Calculations on sodium plumbite (Na2PbO2) (C2/c) with vdW-DF2 yield an effective mass of electrons of 0.81 m0.
Calculations on ordered MoSe0.5Te1.5 (Imm2) (ε_biax = -1% in the (010) plane) with rev-vdW-DF2 yield a largest Te–ligand distance in the first coordination shell of 2.738 Å and an ε⊥ (normal to the (010) plane) of 0.496 %.